Simulation summary

When Si: silicon with 1 In and 2 Si added, in charge state +2, structure 6fcd45 is calculated with PBEsol, the energy from the start is -1.36 eV.
We ran PBEsol on SiO2: α-quartz with 3 C and 1 H added, and 3 Si removed, in charge state +1, structure 82fa89 and found that its energy from the start is -10.52 eV.
We ran r2SCAN on HfO2: monoclinic HfO2 with 2 F and 1 N added, and 2 O removed, in charge state −1, structure 77924c and found that its energy from the start is -0.40 eV.
When C: diamond with 1 Si added and 2 C removed, structure 154912 is calculated with r2SCAN, the energy from the start is -4.58 eV.
When Al2O3: α-Al2O3 with 1 Hf added, and 1 Al and 2 O removed, in charge state +1, structure d946ce is calculated with PBEsol, the energy from the start is 0.28 eV.
We ran PBEsol on GaAs: GaAs with 3 As added, in charge state −1, structure ff7043 and found that its energy from the start is -0.26 eV.
We ran PBEsol on GaN: GaN with 3 N removed, in charge state +2, structure bcbd36 and found that its energy from the start is -0.21 eV.
When Ge: germanium with 2 C added and 3 Ge removed, structure c4e0d2 is calculated with PBEsol, the energy from the start is 0.00 eV.